DFT results

Compound  Case  Functional  Remark  Change in adsorption energy from the clean surface (positive if weaker) [eV]
(CH3)3CNH2 adsorbed on Ru(0001) precovered with 1.9 chd per nm²  1.59 nm² cell, chd: 1,3-cyclohexadiene  RPBE//rev-vdW-DF2  the same calculation in rev-vdW-DF2 missed its lab check on clean surfaces; the clean surface's cell may differ in width  0.50